Calculated properties

Q: What does a mean-field microkinetic model on rev-vdW-DF2 (worse than guessing on published processes) give for thermal ALD of Cu on Cu(111) from [CuI]3, then N2H4 (doses: 10 Pa for 2 s then 100 Pa for 10 s, with 5 s purges) (remark: this model missed its lab check; growth may be false or begin too cold, as the functionals may put it too far downhill; by-products leave only because the model's crowding weakens their binding; unlimited, CVD-like growth from an endless supply of gas)?
A: The net areal density of Cu atoms added per cycle at 300 °C is 0.19 atoms/nm² and the net areal density of Cu atoms added per cycle at 400 °C is 3.4 atoms/nm².